{"compound": "C2 Ta1 V1", "space_group": "R-3m", "system": "under uniaxial strain of +2.25% in the [0001] direction, other dimensions fixed", "method": "DFT-PBEsol", "average DOS within approximately ±0.2 eV of the Fermi level [states/eV per atom]": 0.410, "Fermi velocity averaged over the Fermi surface [10⁵ m/s]": 4.876, "E_strain [meV/atom]": 8.210, "uniaxial normal stress (compression negative) [GPa]": 12.47}